In experiments on unstrained ZnSe (F-43m), the electron mass is 0.134 m_e. zinc(II) selenide (ZnSe) (space group P6_3mc) (lattice fixed to that of ZnS) was studied in DFT-HSE06, where its electron effective mass m* equals 0.15 m_e.

BiInSe3 (space group R3m) was studied in r²SCAN+D3(BJ) (remark: doubtful), where its electron effective mass m* equals 0.19 m_e.

Within revTPSS, lead carbonate (PbCO3) (space group Pmmn) (at 8 gigapascals) is found to have an electron effective mass m* of 1.18 m_e.

Within DFT-r2SCAN, ordered Cs1.5Rb0.5KAs (space group P3m1) is found to have an electron effective mass m* of 0.18 m_e.

Within r²SCAN+D3(BJ), C3H5NTe2 (space group P-1) (at 2 gigapascals) (remark: doubtful) is found to have an electron effective mass m* of 0.96 m_e.

Within DFT-r2SCAN, Ba3O9Sn2Zr (space group P4/mmm) (at 3 gigapascals) is found to have an electron effective mass m* of 0.29 m_e.

Within DFT-r2SCAN, HfO4Sn2 (space group P4_2/mbc) is found to have an electron effective mass m* of 0.47 m_e.

Within LAK, Ba2CdO3 (space group Pnma) is found to have an electron effective mass m* of 0.40 m_e.

tetragonal silicon disulfide (space group I-42d) (at 1.5 gigapascals) was studied in DFT-r2SCAN, where its electron effective mass m* equals 0.47 m_e.

CaF5Ga (space group Immm) was studied in PBEsol+U, where its electron effective mass m* equals 0.58 m_e.

Within DFT-HSE06, Sr2AlNbO6 (space group C2/m) is found to have an electron effective mass m* of 0.90 m_e.

Within DFT-r2SCAN, ordered Mg0.4Hg0.2Zn0.4Te (space group I-4m2) is found to have an electron effective mass m* of 0.13 m_e.